DFT results

Task: estimate the BLYP result for substitutional tungsten on the magnesium site ($\mathrm{W_{Mg}}$) in anti-bixbyite Mg$_3$N$_2$ (substituted fraction x = 1/24) (remark: doubtful: it includes the strain energy of another functional's geometry).
Answer: substitution energy 4.62 eV

Task: estimate the r²SCAN result for substitutional sodium on the calcium site ($\mathrm{Na_{Ca}}$) in hexagonal CaHf$_3$N$_4$ [P6$_3$/mmc] (substituted fraction x = 1/6).
Answer: substitution energy 1.08 eV